Simulation summary

crystal & space group & case & functional & remark & energy relative to the R-3m order [meV/atom] \\
\hline
MgCaS$_2$ & Fd$\bar{3}$m & - & PBE & doubtful: it includes the strain energy of another functional's geometry & 0.051 \\
Ag2ClBr & Imma & - & PBE & - & 1.038 \\
CoRh & Imma & - & PBEsol & doubtful: it includes the strain energy of another functional's geometry & 1.195 \\
MgZnO2 & Fd-3m & - & rigid-ion Morse (force field) & - & 0.001 \\
ordered Mg$_{0.5}$Cd$_{0.25}$Zn$_{0.25}$O & C2/m & - & PBE+D3(BJ) & doubtful: it includes the strain energy of another functional's geometry & 14.37 \\
NaSnS2 & Fd-3m & - & PBE & doubtful: it includes the strain energy of another functional's geometry & 9.812 \\
NiCoSi$_4$ & Imma & - & GFN1-xTB (tight binding) & - & -2.003 \\
NiPd & Fd$\bar{3}$m & - & LDA & doubtful: it includes the strain energy of another functional's geometry & 9.464 \\
KBiS2 & R-3m & P2/m order with 50% unlike pairs & r2SCAN & - & 0.000 \\
TaZrC$_2$ & Imma & - & MACE-MPA-0 (machine-learned potential) & - & 20.82 \\
ordered Ba$_{0.5}$Sr$_{0.5}$O & Imma & C2/m order & rigid-ion Morse (force field) & - & 14.90 \\
ordered PbS$_{0.5}$Se$_{0.5}$ & Imma & - & LDA & doubtful: it includes the strain energy of another functional's geometry & 4.820 \\